DFT results

[r²SCAN+rVV10] densified amorphous SiO2, one CO molecule, at one cell's lowest site, centred 2.42 Å from the nearest atom of the undisturbed glass, closest contact C to O 2.60 Å (remark: not checked against measurements; the glass is a bond-switching model): incorporation energy relative to the isolated gas species (negative if bound) = 0.22 eV, ΔZPE of dissolution = 0.05 eV
[HSE06 on r²SCAN geometries] extra Mg atom in OSG (SiCOH) with a methyl group on every Si, charge +1, Fermi level at mid-gap, mean over cells' lowest sites (remark: not checked against measurements; the glass is a bond-switching model): E_sol (ref. free Mg atom) = -0.52 eV
[r²SCAN] molybdenum silicide MoSi2 (I4/mmm), lithium incorporated on the molybdenum sublattice, rich limits set by the pure elements or spontaneous vacancies, ignoring other compounds (remark: not checked against measurements; may not be converged with the cell's size): Li impurity formation energy in the Mo-rich limit, referenced to bulk Li = 2.93 eV, Li impurity formation energy in the Si-rich limit, referenced to bulk Li = 1.52 eV
[optB86b-vdW on r²SCAN geometries] TaN (P-6m2), Co on N's site (remark: not checked against measurements): heat of solution of cobalt (references: bulk Co, N2) = 7.91 eV
[PBEsol on r²SCAN geometries] additional zinc atom in the amorphous Al2O3 matrix, charge 0, mean over cells' lowest sites (remark: not checked against measurements; a learned potential made the glass): solution energy relative to bulk Zn = 1.73 eV, E_sol (ref. free Zn atom) = 0.14 eV
[r²SCAN on r²SCAN+rVV10 geometries] Al2O3 with an amorphous structure, one N2 molecule, at one cell's lowest site, centred 2.35 Å from the nearest atom of the undisturbed glass, closest contact N to Al 2.20 Å (remark: not checked against measurements; a learned potential made the glass; for the intact gas, which may also react with the glass): incorporation energy relative to the isolated gas species (negative if bound) = 1.75 eV
[PBEsol on rescaled r²SCAN geometries] Ru2Al3 (I4/mmm), Cl trapped at a vacancy of Al, the lowest of the inequivalent Al sites, Cl next to 4 Ru and 5 Al, including the vacancy's formation, Cl taken from HCl with release of H2, removed Al referred to the pure element (remark: not checked against measurements): solution energy without ZPE correction = 3.24 eV, energy of solution corrected for zero-point vibrations using r2SCAN frequencies = 3.24 eV
[r²SCAN] tantalum carbide TaC (Fm-3m), nitrogen interstitial, most stable site, N next to 1 C, N taken from N2 gas (remark: not checked against measurements): solution energy without ZPE correction = 3.90 eV, dissolution energy including zero-point vibrational energy = 3.96 eV
[rev-vdW-DF2 on r²SCAN+rVV10 geometries] amorphous SiN:H network in which H makes up 20% of the atoms (Si44N62H26 cell), one He atom, at one cell's lowest site, centred 2.11 Å from the nearest atom of the undisturbed glass, closest contact He to H 2.13 Å (remark: not checked against measurements; the glass is a bond-switching model): incorporation energy relative to the isolated gas species (negative if bound) = 0.07 eV
[rev-vdW-DF2 on r²SCAN+rVV10 geometries] hydrogenated amorphous silicon carbide (SiC:H) with 42% H (modelled as Si40C44H60), one H2 molecule, at one cell's lowest site, centred 2.3 Å from the nearest atom of the undisturbed glass, closest contact H to H 2.07 Å (remark: not checked against measurements; the glass is a bond-switching model): incorporation energy relative to the isolated gas species (negative if bound) = -0.11 eV
[DD-PBE0 on r²SCAN geometries] an extra In atom in amorphous SiBCN with 8% H, charge +1, Fermi level at mid-gap, mean over cells' lowest sites (remark: not checked against measurements; the glass is a bond-switching model; the guest binds to a flaw of the glass in some cells; the glass settled further in some cells): E_sol (ref. free In atom) = -1.93 eV
[r²SCAN+rVV10 on rescaled r²SCAN geometries] Ir (Fm-3m), boron interstitial, most stable site, B next to 6 Ir, B taken from B2H6 with release of H2 (remark: the same calculation in r2SCAN missed its lab check on heats of solution): solution energy without ZPE correction = 1.03 eV, energy of solution corrected for zero-point vibrations using r2SCAN frequencies = 0.72 eV
[PBEsol on r²SCAN geometries] single Sn interstitial in amorphous sp² BN, charge +2, Fermi level at mid-gap, mean over cells' lowest sites (remark: not checked against measurements; the glass is a bond-switching model; the glass settled further in some cells): solution energy relative to bulk Sn = 0.82 eV, E_sol (ref. free Sn atom) = -2.74 eV
[HSE06 on r²SCAN geometries] additional molybdenum atom in the amorphous Si2N2O matrix, charge 0, mean over cells' lowest sites (remark: not checked against measurements; a learned potential made the glass; the guest binds to a flaw of the glass in some cells; the glass settled further in some cells): E_sol (ref. free Mo atom) = -2.69 eV
[r²SCAN] nickel silicide NiSi (Pnma), S trapped at a vacancy of Ni, S next to 4 Si and 1 Ni, including the vacancy's formation, S taken from H2S with release of H2, removed Ni referred to the pure element (remark: not checked against measurements): solution energy without ZPE correction = 3.79 eV, dissolution energy including zero-point vibrational energy = 3.71 eV
[r²SCAN] W (Im-3m), interstitial C, most stable site, C next to 6 W, C taken from diamond (remark: this method missed its lab check on heats of solution): solution energy without ZPE correction = 2.02 eV
[PBEsol on r²SCAN geometries] titanium boride TiB2 (P6/mmm), nickel interstitial (remark: not checked against measurements; may not be converged with the cell's size): solution energy of Ni relative to bulk Ni = 6.97 eV
[PBEsol on r²SCAN geometries] an extra Mo atom in amorphous Cu50Zr50, relaxed from the largest voids, mean over sites (remark: not checked against measurements; a learned potential made the glass): solution energy relative to bulk Mo = 0.75 eV, saddle-point solution energy of the lowest-barrier hop vs. bulk Mo = 1.74 eV
[rev-vdW-DF2 on r²SCAN+rVV10 geometries] hydrogenated amorphous silicon carbonitride (SiCN:H) with 39% H (modelled as Si36N22C28H54), one HCl molecule, at one cell's lowest site, centred 2.69 Å from the nearest atom of the undisturbed glass, closest contact H to H 1.48 Å (remark: not checked against measurements; the glass is a bond-switching model; for the intact gas, which may also react with the glass): incorporation energy relative to the isolated gas species (negative if bound) = -0.48 eV
[optB86b-vdW on r²SCAN geometries] Ni-Al compound NiAl (Pm-3m), tantalum incorporated on the nickel sublattice (remark: not checked against measurements): dissolution energy of Ta with elemental bulk Ta and Ni as reference states = 2.88 eV
[RPBE on r²SCAN geometries] ZrC (Fm-3m), Ru on Zr's site (remark: not checked against measurements): dissolution energy of Ru with elemental bulk Ru and Zr as reference states = 4.07 eV
[RPBE on rescaled r²SCAN geometries] AuAl2 (Fm-3m), interstitial F, most stable site, F taken from F2 gas (remark: not checked against measurements): solution energy without ZPE correction = -1.54 eV, energy of solution corrected for zero-point vibrations using r2SCAN frequencies = -1.51 eV
[r²SCAN on r²SCAN+rVV10 geometries] ZrSiO4 with an amorphous structure, one He atom, at one cell's lowest site, centred 2.53 Å from the nearest atom of the undisturbed glass, closest contact He to O 2.56 Å (remark: not checked against measurements; a learned potential made the glass): incorporation energy relative to the isolated gas species (negative if bound) = 0.09 eV
[r²SCAN] additional ruthenium atom in the amorphous LaAlO3 matrix, charge -1, Fermi level at mid-gap, mean over cells' lowest sites (remark: not checked against measurements; a learned potential made the glass): solution energy relative to bulk Ru = 4.62 eV, E_sol (ref. free Ru atom) = -1.65 eV
[r²SCAN] single Cu impurity in carbon-doped silicon oxide (SiCOH) with 25% CH2 bridging, charge 0, mean over cells' lowest sites (remark: not checked against measurements; the glass is a bond-switching model): solution energy relative to bulk Cu = 3.20 eV, E_sol (ref. free Cu atom) = -0.69 eV
[PBEsol on r²SCAN geometries] Ti-Al compound TiAl3 (I4/mmm), nickel incorporated on the titanium sublattice, rich limits set by the pure elements or spontaneous vacancies, ignoring other compounds (remark: not checked against measurements): Ni impurity formation energy in the Ti-rich limit, referenced to bulk Ni = 1.26 eV, Ni impurity formation energy in the Al-rich limit, referenced to bulk Ni = -0.36 eV
[optB86b-vdW on r²SCAN geometries] titanium nitride TiN (Fm-3m), palladium incorporated on the titanium sublattice, rich limits set by the pure elements or spontaneous vacancies, ignoring other compounds (remark: not checked against measurements): Pd impurity formation energy in the Ti-rich limit, referenced to bulk Pd = 5.29 eV, Pd impurity formation energy in the N-rich limit, referenced to bulk Pd = 2.78 eV
[HSE06 on r²SCAN geometries] excess Sb atom dissolved in fluorosilicate glass (SiOF) at 7% F, charge +1, Fermi level at mid-gap, mean over cells' lowest sites (remark: not checked against measurements; the glass is a bond-switching model): E_sol (ref. free Sb atom) = 0.50 eV
[RPBE on rescaled r²SCAN geometries] Au (Fm-3m), O trapped at a vacancy, O next to 3 Au, including the vacancy's formation, O taken from O2 gas (remark: not checked against measurements): solution energy without ZPE correction = 1.42 eV, energy of solution corrected for zero-point vibrations using r2SCAN frequencies = 1.42 eV
[PBEsol on rescaled r²SCAN geometries] tantalum aluminum carbide Ta2AlC (P6_3/mmc), H trapped at a vacancy of Ta, H next to 1 Al and 2 Ta, including the vacancy's formation, H taken from H2 gas, removed Ta referred to the pure element (remark: not checked against measurements): solution energy without ZPE correction = 3.48 eV, energy of solution corrected for zero-point vibrations using r2SCAN frequencies = 3.57 eV
[HSE06 on r²SCAN geometries] extra Al atom in porous organosilicate dielectric (SiCOH) with 2 CH3 : 3 Si, charge +2, Fermi level at mid-gap, mean over cells' lowest sites (remark: not checked against measurements; the glass is a bond-switching model): E_sol (ref. free Al atom) = -0.35 eV
[PBEsol on r²SCAN geometries] cobalt silicide CoSi2 (Fm-3m), magnesium incorporated on the silicon sublattice (remark: not checked against measurements): dissolution energy of Mg with elemental bulk Mg and Si as reference states = 1.69 eV